Calculated properties

With r2SCAN, we obtain for CsLiCl2 [P4/nmm, no. 129] (partner: Li(001)) a work of adhesion to Li(001) by r2SCAN of 0.14 J/m², a wetting ratio with Li(001) by r2SCAN of 0.15 and an energy of the interface with Li(001) by r2SCAN of 0.42 J/m².
With r2SCAN, we obtain for Zn2NiCo2Se5 [C222_1, no. 20] a net magnetic moment of 0.00 μB per atom.